Calculated properties

- NiHfGe₂ in P4/nmm, neutral native Ge interstitial, pure-element reservoirs, 32-atom supercell: MACE-MPA-0 (machine-learned potential) formation energy 2.84 eV
- In₆Mg₂Sr in Immm, neutral Sr vacancy, pure-element reservoirs, 36-atom supercell: PBEsol formation energy 2.28 eV
- Sc₄SeS₃ in Cmmm, neutral Se vacancy, pure-element reservoirs, 32-atom supercell: LDA (remark: doubtful: it includes the strain energy of another functional's geometry) formation energy 3.99 eV
- Sn₃La₄ in I4̄3d, neutral interstitial C, 28-atom supercell, Sn-rich conditions: PET-OMAD-S (machine-learned potential) formation energy 0.83 eV
- HfPbTl₂Se₄ in C2/c, neutral Pb vacancy, pure-element reservoirs, 32-atom supercell: rev-vdW-DF2 (remark: doubtful: it includes the strain energy of another functional's geometry) formation energy 2.42 eV
- Zn₂HgCdTe₄ in Amm2, neutral interstitial Cu, pure-element reservoirs, 32-atom supercell: HSE06 (remark: doubtful: it includes the strain energy of another functional's geometry) formation energy 1.93 eV
- Al₈IrHf₂ in P4/mmm, neutral interstitial C, pure-element reservoirs, 33-atom supercell: N12 (remark: doubtful: it includes the strain energy of another functional's geometry) formation energy 0.64 eV
- Mo₂Se₃Te in R3m, neutral Mo vacancy (next to 6 Se), pure-element reservoirs, 24-atom supercell: r²SCAN+rVV10 formation energy 5.41 eV
- Ga6N5As in Cm, neutral O interstitial, 24-atom cell, from the pure elements: MACE-MPA-0 (machine-learned potential) formation energy -1.08 eV
- Nb5Ge in Cmmm, neutral Ge vacancy, 24-atom cell, Ge-rich: HSE06 (remark: doubtful: it includes the strain energy of another functional's geometry) formation energy 3.93 eV
- MoWTi₂Te₈ in P6̄m2, neutral Te-on-W antisite defect, pure-element reservoirs, 48-atom supercell: HSE06 (remark: doubtful: it includes the strain energy of another functional's geometry) formation energy 3.01 eV
- Zr3TiMoC5 in Cm, neutral C vacancy (site 5 of 5), 30-atom cell, from the pure elements: PBEsol formation energy -0.63 eV
- CuPd₁₄Mn in P4/mmm, neutral Pd vacancy (site 2 of 5), pure-element reservoirs, 32-atom supercell: PBEsol formation energy 1.35 eV
- IrNaS₂ in P3̄m1, neutral Na vacancy, pure-element reservoirs, 36-atom supercell: HSE06 (remark: doubtful: it includes the strain energy of another functional's geometry) formation energy 2.46 eV
- YAuSi in P63mc, neutral Au vacancy, 24-atom cell, from the pure elements: r²SCAN+D3(BJ) formation energy 2.14 eV
- Sn₄TaSe₁₀ in P3̄m1, neutral Se vacancy (site 5 of 5), pure-element reservoirs, 45-atom supercell: rVV10 (remark: doubtful: the cells may differ in a second way, such as a distortion that only some of them made, so their differences needn't come from the stated change) formation energy 0.86 eV
- Ti₂NbHfO₈ in C222, neutral O vacancy (next to 1 Hf and 2 Ti), pure-element reservoirs, 36-atom supercell: r²SCAN formation energy 6.07 eV
- Cd₆S₅Se in Cm, neutral native S interstitial, pure-element reservoirs, 24-atom supercell: PET-OMat-S (machine-learned potential) formation energy 1.45 eV
- RhSi₂ in Cmce, neutral native Si interstitial, 48-atom supercell, Si-rich conditions: PBEsol (remark: doubtful) formation energy 1.73 eV
- AuCu6Sn5 in P-6m2, neutral Sn interstitial, 36-atom cell, from the pure elements: PBEsol formation energy -0.17 eV
- Ga₅InN₅As in Cm, neutral interstitial Cu, pure-element reservoirs, 36-atom supercell: LDA (remark: doubtful: it includes the strain energy of another functional's geometry) formation energy 2.24 eV
- Mg2Ti3AlS8 in R-3m, neutral Al-on-Ti antisite, 28-atom cell, from the pure elements: HSE06 (remark: doubtful: it includes the strain energy of another functional's geometry) formation energy 1.05 eV
- YSeF in P4/nmm, neutral F vacancy, pure-element reservoirs, 24-atom supercell: LDA (remark: doubtful: it includes the strain energy of another functional's geometry) formation energy 6.27 eV
- AuAgFr₂Cl₆ in I4/mmm, neutral native Ag interstitial, pure-element reservoirs, 30-atom supercell: BEEF-vdW (remark: doubtful: it includes the strain energy of another functional's geometry) formation energy 0.91 eV
- NaGeP in R3m, neutral P vacancy, pure-element reservoirs, 48-atom supercell: LDA (remark: doubtful: it includes the strain energy of another functional's geometry) formation energy 2.37 eV
- Sc₂N in R3̄m, neutral N vacancy (site 2 of 2), 24-atom supercell, N-rich conditions: LDA (remark: doubtful: it includes the strain energy of another functional's geometry) formation energy 5.14 eV
- Ga5AlAs3Sb3 in P3m1, neutral Al-on-Sb antisite (next to 1 Al and 3 Ga), 48-atom cell, from the pure elements: PET-OMAD-S (machine-learned potential) formation energy 1.69 eV
- ZrSc₂MgO in P4/mmm, neutral Sc vacancy, pure-element reservoirs, 40-atom supercell: r²SCAN formation energy 1.78 eV
- Sb₂AsS₂, neutral Sb vacancy (3-fold site) in a sheet, pure-element reservoirs, 30-atom supercell: GAM (remark: doubtful: it includes the strain energy of another functional's geometry) formation energy 1.45 eV
- Nb10Ge7 in P-31m, neutral Ge vacancy (6-fold site), 34-atom cell, Ge-rich: r²SCAN formation energy 1.46 eV
- Hf2TiSnS8 in P3m1, neutral Ti-on-Hf antisite (site 1 of 2), 36-atom cell, from the pure elements: r²SCAN+D3(BJ) formation energy 1.03 eV
- InGa3P2As2 in Amm2, neutral Li interstitial, 32-atom cell, from the pure elements: r²SCAN formation energy 0.42 eV